Simulation summary

* Y2CrO6 (Pnma): r2SCAN shear modulus 32 GPa, Young's modulus 83 GPa
* BiMnSbSe2S2 (P21): r²SCAN+rVV10 atomic volume 24.9 A^3/atom